First-principles data

r2SCAN gives the (001) surface of Pd2Au4In3 (C2/c) (7.6 Å film) a density of states within about 0.2 eV of the Fermi energy of 0.346 states/eV per atom.
r2SCAN gives the (100) surface of Zr2Sb (I4/mmm) (8.2 Å film) a density of states within about 0.2 eV of the Fermi energy of 1.044 states/eV per atom.
HSE06 predicts that Sn<sub>4</sub>CuAuNi<sub>2</sub> (P-3m1) has a density of states within about 0.2 eV of the Fermi energy of 0.313 states/eV per atom.
r2SCAN predicts that Sn<sub>3</sub>InSe<sub>4</sub> (P4/mmm) has a density of states within about 0.2 eV of the Fermi energy of 0.187 states/eV per atom.
HSEsol predicts that Ga<sub>2</sub>Pd<sub>5</sub>Ba (100) (Immm) (9.9 Å thick film) has a density of states within about 0.2 eV of the Fermi energy of 0.242 states/eV per atom.
rVV10 predicts that a sheet of VHf<sub>2</sub>S<sub>4</sub>Te<sub>2</sub> (C2/m) (1-layer) (remark: doubtful) has a density of states within about 0.2 eV of the Fermi energy of 0.517 states/eV per atom.
OFR2 predicts that Pd<sub>5</sub>Rh (101) (P4/mmm) (10.6 Å thick film) (remark: doubtful) has a density of states within about 0.2 eV of the Fermi energy of 2.113 states/eV per atom.
HSE06 predicts that Zn<sub>8</sub>Ta (100) (I4/mmm) (12.3 Å thick film) has a density of states within about 0.2 eV of the Fermi energy of 0.302 states/eV per atom.
LDA gives AuAgCa<sub>2</sub>As<sub>2</sub> (P-6m2) a density of states within about 0.2 eV of the Fermi energy of 0.032 states/eV per atom.
HSE06 predicts that AgCoY<sub>2</sub> (110) (P4/mmm) (4.7 Å thick film) has a density of states within about 0.2 eV of the Fermi energy of 0.660 states/eV per atom, a spin polarization near E<sub>F</sub> of 0.20 % and a largest atomic spin magnetic moment of 1.735 μB.
HSE06 gives Pt<sub>2</sub>CoGe<sub>4</sub> (010) (C2/m) (8.3 Å thick film) a density of states within about 0.2 eV of the Fermi energy of 0.321 states/eV per atom.
rev-vdW-DF2 gives WV (110) (P4/nmm) (8.7 Å thick film) a density of states within about 0.2 eV of the Fermi energy of 0.964 states/eV per atom.
HSE06 predicts that Sc<sub>3</sub>Se (001) (Cmcm) (4.2 Å thick film) has a density of states within about 0.2 eV of the Fermi energy of 0.921 states/eV per atom.
HSE06 gives the (100) surface of LaNiAs2 (P4/nmm) (7.9 Å film) a density of states within about 0.2 eV of the Fermi energy of 0.442 states/eV per atom.
HSE06 gives HgEu (110) (Pm-3m) (5.4 Å thick film) (remark: doubtful) a density of states within about 0.2 eV of the Fermi energy of 0.674 states/eV per atom.
r2SCAN predicts that double perovskite MnCoY<sub>2</sub>O<sub>6</sub> (010) (8.3 Å thick film) has a density of states within about 0.2 eV of the Fermi energy of 0.249 states/eV per atom, a spin polarization near E<sub>F</sub> of -47.62 % and a largest atomic spin magnetic moment of 3.167 μB.
OFR2 gives AlCo<sub>2</sub>Zr<sub>2</sub> (Immm) a density of states within about 0.2 eV of the Fermi energy of 0.922 states/eV per atom.
r2SCAN gives In<sub>3</sub>RuY<sub>3</sub>Ge<sub>2</sub> (P-62m) a density of states within about 0.2 eV of the Fermi energy of 0.272 states/eV per atom.
HISS gives PdSc<sub>3</sub>Ge<sub>3</sub> (100) (C2/m) (9.5 Å thick film) a density of states within about 0.2 eV of the Fermi energy of 0.445 states/eV per atom.
PBEsol gives the (001) surface of BaPd4B (Pnma) (11.9 Å film) a density of states within about 0.2 eV of the Fermi energy of 0.269 states/eV per atom.
HISS predicts that AlCuAg<sub>2</sub>Sc<sub>4</sub> (R-3m) has a density of states within about 0.2 eV of the Fermi energy of 0.494 states/eV per atom.
r2SCAN gives the (11-20) surface of Ta2V2CN3 (P3m1) (6.2 Å film) a density of states within about 0.2 eV of the Fermi energy of 0.482 states/eV per atom.
SOGGA predicts that the (110) surface of MgMo4Ir5 (P4/mmm) (7.8 Å film) (remark: doubtful) has a density of states within about 0.2 eV of the Fermi energy of 0.908 states/eV per atom.
r2SCAN+SOC predicts that Mo<sub>3</sub>Ti<sub>2</sub>Si<sub>4</sub> (010) (P2<sub>1</sub>/c) (13.2 Å thick film) has a density of states within about 0.2 eV of the Fermi energy of 0.613 states/eV per atom.
vdW-DF-cx predicts that PdGeSe4 (P2/m) has a density of states within about 0.2 eV of the Fermi energy of 0.315 states/eV per atom.
HSE06 gives the (10-10) surface of MgYAl4 (P-3m1) (14.3 Å film) a density of states within about 0.2 eV of the Fermi energy of 0.424 states/eV per atom.
TASK gives the (100) surface of Hf2Nb2CN2 (Imm2) (11.0 Å film) a density of states within about 0.2 eV of the Fermi energy of 0.376 states/eV per atom.
AM05 gives the (110) surface of V5W4Ru (P4/mmm) (8.6 Å film) a density of states within about 0.2 eV of the Fermi energy of 0.866 states/eV per atom.
SG4 predicts that Cu<sub>2</sub>RuY<sub>8</sub> (100) (C2/m) (8.1 Å thick film) has a density of states within about 0.2 eV of the Fermi energy of 1.096 states/eV per atom.
r2SCAN gives a (110) film of CuTiZr<sub>2</sub> (thickness ~11 Å, Au replacing the outermost Cu atoms) a density of states within about 0.2 eV of the Fermi energy of 1.053 states/eV per atom.
vdW-DF-cx gives CaBa<sub>5</sub> (110) (P4/mmm) (10.3 Å thick film) a density of states within about 0.2 eV of the Fermi energy of 0.817 states/eV per atom.
r2SCAN predicts that AlAg<sub>2</sub>Ti (P4/mmm) has a density of states within about 0.2 eV of the Fermi energy of 0.479 states/eV per atom, a ⟨v<sub>F</sub>⟩ of 6.164 10⁵ m/s, a spin polarization near E<sub>F</sub> of 10.11 % and a largest atomic spin magnetic moment of 1.061 μB.